Computed values

BAlP2 (R3m), (11-20) facet, thickness t = 8.8 Å / PBE+D3 / calculated band gap 0.45 eV